compound; space group; theory; formation enthalpy [eV per atom]
rhombohedral CsSbO3; R-3, No. 148; r2SCAN meta-GGA; -1.70